DFT (r2SCAN) run on Mn3Co4Ge in Cmmm finished: V/N = 11.6 Å³ per atom
DFT (r2SCAN) run on Cu2ZnSiS4 in Pmn21 finished: median energy of optical transitions = 6.162 eV
PET-MAD-S 1.6 (machine-learned potential) run on MgCdHg2Se4 in P-1, -2.4% biaxial strain in the (010) plane finished: ΔE vs. the undeformed cell = 3.931 meV atom⁻¹, direction-averaged in-plane stress σ_ip (positive for tension) = -1.006 GPa
DFT (r2SCAN) run on rhombohedral In3Ga4Sb3As4 in R3m, -3% biaxial strain in the (10-10) plane finished: (10-10) out-of-plane strain = 2.225 %